Formula  Symmetry  System  experiment  Method  Result
ordered Mo₀.₅W₀.₅Pt₂  C2/m  biaxially strained by +0.8% in the (100) plane  -  r2SCAN meta-GGA  DOS near EF (about ±0.2 eV) 0.553 states/eV per atom; strain energy 3.559 meV/atom; mean biaxial stress (tension positive) 4.622 GPa
ScPdNiGa  F4̄3m  -  -  r2SCAN meta-GGA  DOS near EF (about ±0.2 eV) 0.528 states/eV per atom; ⟨vF⟩ 5.630 10⁵ m/s; Hill shear modulus 36.97 GPa; polycrystalline Young's modulus (Hill) 102.2 GPa; C11 172.0 GPa; C12 129.9 GPa
Hf₆ZrTiO₂  P4/mmm  -  -  DFT-LDA  DOS near EF (about ±0.2 eV) 0.773 states/eV per atom
HfNb₂Mo  Immm  with the lattice vectors of TiNb₂Mo  -  r2SCAN meta-GGA  DOS near EF (about ±0.2 eV) 1.002 states/eV per atom; ⟨vF⟩ 4.569 10⁵ m/s
YC  Cmcm  -  -  WC  DOS near EF (about ±0.2 eV) 0.440 states/eV per atom; ⟨vF⟩ 4.768 10⁵ m/s
Fe₇Ir  I4/mmm  -  -  vdW-DF  DOS near EF (about ±0.2 eV) 0.852 states/eV per atom; spin polarisation in the vicinity of the Fermi level 31.64 %; largest atomic spin magnetic moment 2.453 Bohr magnetons
D023 MnPd₃  -  (100) plane strained biaxially by +2%, remaining dimensions unchanged  unstrained MnPd3 (tetragonal, I4/mmm): ordered moment 4.1 μB (for Mn, 77 K)  DFT (PBEsol)  DOS near EF (about ±0.2 eV) 0.930 states/eV per atom; spin polarisation in the vicinity of the Fermi level -2.53 %; largest atomic spin magnetic moment 3.925 Bohr magnetons; strain energy 12.28 meV/atom; mean biaxial stress (tension positive) 6.664 GPa
Sc₄ZrCd₅  P4/mmm  -  -  DFT (PBEsol)  DOS near EF (about ±0.2 eV) 1.071 states/eV per atom; Hill shear modulus 35.02 GPa; polycrystalline Young's modulus (Hill) 91.79 GPa; C11 99.65 GPa; C12 70.44 GPa; C13 72.36 GPa
Au3Cu2  R-3m  on the lattice of Pt3Cu2  -  HSE06 hybrid DFT  DOS near EF (about ±0.2 eV) 0.225 states/eV per atom
TaPt2S2Se4  P3m1  +2% uniaxial strain along [11-20], other dimensions held  -  MS-B86bl  DOS near EF (about ±0.2 eV) 0.256 states/eV per atom
LuCo  R3̄m  -  -  PBEsol+SOC  DOS near EF (about ±0.2 eV) 1.052 states/eV per atom; largest atomic spin magnetic moment 0.821 Bohr magnetons; largest orbital moment magnitude on any atom 0.064 Bohr magnetons
CoNiCu₃Al₅  Cm  -  -  r2SCAN meta-GGA  DOS near EF (about ±0.2 eV) 0.344 states/eV per atom